{"formula": "Zr5Hf", "sg": "P6/mmm", "xc": "DFT (PBE)", "remark": "doubtful: it includes the strain energy of another functional's geometry", "energy of mixing from Zr and Hf in the P6/mmm structure [meV/atom]": -20.25}